At the PBEsol level, monoclinic Hf1 Nb2 O8 Zr1 (Pm, #6) shows a V/N of 11 Å³/atom.
At the PBEsol level, trigonal As3 Ga1 In2 (P3m1, #156) shows a V/N of 26 Å³/atom.
At the PET-OMAD-S (machine-learned potential) level, monoclinic Al8 Ta1 Ti1 (P2/m, #10) shows a V/N of 16 Å³/atom.
At the vdW-DF-C09 level, a neutral vacancy on the cadmium sublattice (site 3 of 4) in trigonal Cd4 S1 Se3 (P3m1, #156) (32-atom cell, from the pure elements) (remark: doubtful: it includes the strain energy of another functional's geometry) shows a formation energy of 3.3 eV.
At the PBEsol level, rhombohedral Ga2 In1 O6 Sc1 (R3, #146) (remark: doubtful) shows a hole effective mass (harmonic mean over directions) of 1.821 m_e.
At the PBE level, the (11-20) surface of Sr2N (R-3m) (9.6 Å film) shows a D(E) averaged from about 0.2 eV below to about 0.2 eV above E$_{F}$ of 0.411 states/eV per atom.
According to PBE, monoclinic Al5 Co2 (C2/m, #12) has a cell parameter a of 8.476 Å, a unit cell dimension b of 3.614 Å, a lattice constant c of 6.149 Å and a conventional-cell β of 97.18 degrees.
At the PBE+D3 level, a sheet of AlSe shows an E$_{vac}$ − E$_{CBM}$ of 3.7 eV.
According to PBE, monoclinic Ni1 Pd1 Si2(100) (P2$_{1}$, #4) (9.1 Å film) has a work function φ of 4.9 eV.
According to AM05, In substituting for Ge (site 2 of 3) in Ge3Si3N8 (Cc) (1 in 6) (remark: doubtful) has a net spin magnetisation per cell of 0.494 μB and a maximum local spin moment of 0.127 μB.
At the r2SCAN level, tetragonal Eu1 O2 Sr1(110) (P4/mmm, #123) (10.3 Å film) shows a calculated bandgap energy of 0.0 eV.
At the RPBE level, tetragonal Al3 Co2 In1 Ni2 (I4mm, #107) shows a D(E) averaged from about 0.4 eV below to about 0.4 eV above E$_{F}$ of 0.541 states/eV per atom.
According to r2SCAN, a selenium substitutional on arsenic (site 2 of 7) in monoclinic As7 Ga2 In6 P1 (Pm, #6) (1 in 14) (remark: doubtful) has a substitution energy E$_{sub}$ of 0.1 eV.
At the r2SCANh level, a neutral vacancy on the nitrogen sublattice (site 3 of 4) in trigonal Al1 In3 N4 (P3m1, #156) (32-atom cell) shows a calculated largest E$_{g}$ near the Fermi energy of 1.291 eV, a calculated E$_{LUMO}$ − E$_{HOMO}$ of 0.000 eV and a maximum local spin moment of 0.030 μB.
At the r2SCAN+D3(BJ) level, monoclinic Al2 Ga1 In1 P4 (Pm, #6) shows a calculated largest E$_{g}$ near the Fermi energy of 1.621 eV and a calculated E$_{LUMO}$ − E$_{HOMO}$ of 1.621 eV.
At the LDA level, a sheet of 1T-TiSe2 (P-3m1) (4 layers) shows a D(E) averaged from about 0.2 eV below to about 0.2 eV above E$_{F}$ of 0.324 states/eV per atom.
According to r2SCAN, alpha-PbO2-type titanium dioxide has a formation energy from the elements of -3.3 eV/atom. As measured, TiO2 (phase not stated) has a formation enthalpy of -3.151 eV/atom (298 K).
At the PBEsol level, In substituting for Sn (next to 1 S and 5 Se) in a sheet of Sn2PtSSe5 (25% In) (remark: doubtful) shows a work function φ of 5.9 eV.
At the PBE level, a neutral vacancy on the magnesium sublattice in orthorhombic Ge1 Mg1 O4 Zn1 (I2$_{1}$2$_{1}$2$_{1}$, #24) (28-atom cell) shows a net spin magnetisation per cell of 2 μB and a maximum local spin moment of 0.280 μB.
At the SevenNet-l3i5 (machine-learned potential) level, the (11-20) surface of ZnAl (R-3m) (7.2 Å film) shows a surface energy of 0.8 J/m^2.
According to HSEsol, monoclinic Ge1 N4 Si2 (P2$_{1}$/m, #11) has a calculated largest E$_{g}$ near the Fermi energy of 5.231 eV and a calculated E$_{LUMO}$ − E$_{HOMO}$ of 5.231 eV.
At the HSE06@PBE level, trigonal Cd1 Mg1 S4 Zn2(11$\bar{2}$0) (P3m1, #156) (7.8 Å film) shows a calculated bandgap energy of 3.5 eV.
According to PBEsol, a neutral iridium self-interstitial in tetragonal Ir1 K4 O4 (I4/m, #87) (36-atom cell, from the pure elements) has a formation energy of 2.6 eV.
According to MACE-MPA-0 (machine-learned potential), rhombohedral Co1 Fe1(11$\bar{2}$0) (R$\bar{3}$m, #166) (5.1 Å film) has a surface energy of 2.3 J/m^2.
According to PBEsol, orthorhombic Si2 Ti1 Zr1 (Pmn2$_{1}$, #31) has a D(E) averaged from about 0.4 eV below to about 0.4 eV above E$_{F}$ of 0.364 states/eV per atom.
At the PBE+D3(BJ) level, TiSnS2Se2 (Cm) shows an average layer spacing d$_{avg}$ of 5.861 Å.
According to PBEsol, monoclinic Ni3 Pd2(100) (C2/m, #12) (3.7 Å film) has a D(E) averaged from about 0.2 eV below to about 0.2 eV above E$_{F}$ of 1.766 states/eV per atom, a near-E$_{F}$ spin polarization of -75.29 % and a maximum local spin moment of 0.863 μB.
At the r2SCAN level, tetragonal Gd1 Pd1 Ru1 Si2(100) (I$\bar{4}$m2, #119) (8.2 Å film) shows a calculated bandgap energy of 0.0 eV.
According to PBEsol, a film, in (111) orientation, of La3 Mg1 (about 12 Å thick, with Y for the outermost La) has a work function φ of 3.3 eV.
At the PBEsol level, orthorhombic Mo1 W1(001) (Imma, #74) (13.3 Å film) shows a D(E) averaged from about 0.2 eV below to about 0.2 eV above E$_{F}$ of 0.672 states/eV per atom.
According to r2SCAN, hexagonal hafnium diboride(11$\bar{2}$0) (7.8 Å film) has a surface energy of 3.7 J/m^2.
At the r2SCANh level, B substituting for Si in TiSiO4 (C2) (1 in 6) shows a calculated largest E$_{g}$ near the Fermi energy of 4.287 eV, a calculated E$_{LUMO}$ − E$_{HOMO}$ of 0.613 eV, a net spin magnetisation per cell of 1 μB and a maximum local spin moment of 0.237 μB.